Computed values

- rhombohedral Pr2Co14Al3 [R-3m, #166]: DFT-r2SCAN density 7.67 g/cm³
- Ba5Sr2Ta3O15 [I4]: DFT-HSE06 maximum magnitude of the atomic-sphere moment μ(O) 0.23 μB
- tetragonal Zr5RuSb2 [I4/mcm, #140]: DFT-r2SCAN Zr 4d orbital occupancy per atom 3.1, occupied Zr 4d band center relative to the Fermi level -1.89 eV, Ru 4d orbital occupancy per atom 7.2, occupied Ru 4d band center relative to the Fermi level -2.63 eV, Sb 5s orbital occupancy per atom 1.5, occupied Sb 5s band center relative to the Fermi level -10.29 eV
- tetragonal LaCu2InGe [P4/nmm, #129]: DFT-r2SCAN In 5s orbital occupancy per atom 1.1, occupied In 5s band center relative to the Fermi level -5.69 eV, In 5p orbital occupancy per atom 2.3, occupied In 5p band center relative to the Fermi level -2.76 eV, Ge 4s orbital occupancy per atom 1.4, occupied Ge 4s band center relative to the Fermi level -8.73 eV
- MgCu5Zn2 [Immm]: DFT-r2SCAN reflectivity at 450 nm 62 %, reflectivity at 550 nm 75 %, reflectivity at 633 nm 79 %, reflectivity at 650 nm 80 %
- orthorhombic V4Si2N [Pbam, #55]: DFT-r2SCAN ħω_p 3.10 eV, RMS Fermi velocity 2.77 ×10⁵ m/s, electrical resistivity times electron MFP 15.4 ×10⁻¹⁶ Ω m², minimum plasma energy ħω_p 2.19 eV, max. plasma freq. 4.20 eV, best-axis ρλ 9.01 ×10⁻¹⁶ Ω m²
- Sc3RuAg2 [P4/mmm]: DFT-r2SCAN (remark: metallic, and in good metals electrons carry most of the heat) electron thermal conductivity ke at 300 K (WF law) 49 W/mK, Pugh's ratio B/G 2.49, longitudinal wave speed cL 4.87 km/s, speed of sound (transverse waves) 2.49 km/s, vm 2.79 km/s, Debye temperature TD 313 K, theoretical minimum κL 0.78 W/mK
- orthorhombic CaCu2In [Pmma, #51]: DFT-r2SCAN interband part of Im ε(ω) at a photon energy of 0.5 eV 66, interband part of Im ε(ω) at a photon energy of 0.75 eV 53, interband part of Im ε(ω) at a photon energy of 1 eV 41, interband part of Im ε(ω) at a photon energy of 1.25 eV 21, interband part of Im ε(ω) at a photon energy of 1.5 eV 14, interband part of Im ε(ω) at a photon energy of 2 eV 13
- Fr2KLuI6 [Fm-3m]: r2SCAN+rVV10 shifted to the HSE06 gap long-wavelength refractive index 1.86, optical permittivity ε_opt 3.44, refractive index at 589 nm 1.91, Abbe value 23, E_onset (direct absorption, α = 1/μm) 4.78 eV, calculated offset of the absorption onset above the band gap 0.21 eV
- V2AuC [R-3m]: DFT-r2SCAN width of the hyperbolic frequency range 0.00 eV, average interband ε₂ between 800 and 2500 nm 33
- CrFeAs4 [P2/m]: DFT-r2SCAN average Cr Bader charge 0.92 e, average Fe Bader charge 0.40 e, average As Bader charge -0.33 e
- Sc4Ir2Ga [R-3m]: DFT-r2SCAN bulk elastic modulus 120 GPa
- tetragonal Ti4NbRh5 [P4/mmm, #123]: DFT-r2SCAN logarithmic volume derivative of the magnetic moment 3.94, bulk modulus 207 GPa
- monoclinic C2H7NS [Cc, #9]: r2SCAN+rVV10 S quadrupolar coupling constant CQ (absolute value) 37.1 MHz, S NQR frequency ν_NQR (highest line) 18.5 MHz
- BaSi2TeO8 [C2/m]: r2SCAN shifted to the HSE06 gap long-wavelength refractive index 1.70, optical permittivity ε_opt 2.90, refractive index at 589 nm 1.72, zero-frequency electronic birefringence Δn(0) 0.064, birefringence Δn at 589 nm 0.073, Abbe value 47
- La3Pt3Bi4 [I-43d]: r2SCAN+rVV10 bulk elastic modulus 84 GPa
- tetragonal LaPdAuGe2 [P4/nmm, #129]: DFT-r2SCAN Au 5d orbital occupancy per atom 9.6, occupied Au 5d band center relative to the Fermi level -4.99 eV, Ge 4s orbital occupancy per atom 1.5, occupied Ge 4s band center relative to the Fermi level -8.77 eV, Ge 4p orbital occupancy per atom 2.9, occupied Ge 4p band center relative to the Fermi level -3.19 eV
- ScTi5Co6 [Immm]: DFT-r2SCAN shortest Ti–Co distance 2.54 Å, shortest Sc–Co distance 2.65 Å
- PbPuO5 [C2/c]: DFT-r2SCAN average electron effective mass 7.90 m₀
- rhombohedral Sc4PtAgAu2 [R-3m, #166]: DFT-r2SCAN elastic constant C11 172 GPa, elastic constant C12 94.6 GPa, elastic constant C13 78.7 GPa, elastic constant C33 182 GPa, elastic constant C44 31.8 GPa, elastic constant C14 -4.9 GPa
- orthorhombic Na2HgOCl2 [Cmcm, #63]: r2SCAN+rVV10 average volume per atom 23 A^3/atom
- orthorhombic Ni6ZnB2 [Immm, #71]: DFT-r2SCAN shortest B–B distance 1.81 Å, shortest Ni–B distance 1.99 Å, shortest Ni–Zn distance 2.33 Å
- rhombohedral Cu3VTeS3 [R3m, #160]: DFT-r2SCAN splitting of the top two valence bands 0.00 eV
- trigonal BiCrTeO6 [P-31c, #163]: r2SCAN+U O quadrupolar coupling constant CQ (absolute value) 6.12 MHz, O NQR frequency ν_NQR (highest line) 1.66 MHz
- triclinic C12H26S2 [P-1, #2]: r2SCAN+rVV10 DOS effective mass md* of the conduction band 3.6 m₀, CB effective density of states at 300 K 1.7e+20 cm⁻³, energy difference between the first and second conduction bands 0.18 eV, hole effective mass 5.6 m₀, m*_DOS,h 4.1 m₀, effective DOS Nv (T = 300 K) 2.1e+20 cm⁻³
- orthorhombic YSc2Pt2In3 [Amm2, #38]: DFT-r2SCAN 400–700 nm absorption cross section per volume of a sphere in water in the small-particle limit 17 μm²/μm³, 700–1350 nm absorption cross section per volume of a sphere in water in the small-particle limit 4.1 μm²/μm³
- orthorhombic NiSbO(PO4)2 [Pnma, #62]: r2SCAN+U ⟨V_Bader⟩(Ni) 7.8 Å^3, ⟨V_Bader⟩(Sb) 8.8 Å^3, ⟨V_Bader⟩(P) 2.8 Å^3, ⟨V_Bader⟩(O) 15.6 Å^3
- monoclinic SrSb2S4 [Cc, #9]: r2SCAN+rVV10 valence-band hole effective mass at an angle of 17° to a 0.76 m₀, m*h,b 1.2 m₀, hole effective mass at 17° from the c* axis 1.7 m₀
- orthorhombic FeCrO2Cl2 [Pmm2, #25]: r2SCAN+U+rVV10 average Fe Bader charge 1.84 e, average Cr Bader charge 1.81 e, average O Bader charge -1.24 e, average Cl Bader charge -0.58 e
- trigonal Mn3Si2Te6 [P-31c, #163]: r2SCAN+rVV10 unsigned on-site spin magnetic moment (Mn, w/ SOC) 4.39 μB, total spin moment (SOC included) 5.00 μB per formula unit
- YNiAl2 [Cmcm]: DFT-r2SCAN 400–700 nm absorption cross section per volume of a sphere in water in the small-particle limit 18 μm²/μm³, 700–1350 nm absorption cross section per volume of a sphere in water in the small-particle limit 4.9 μm²/μm³
- rhombohedral TiV2C2 [R-3m, #166]: DFT-r2SCAN formation energy -0.7 eV per atom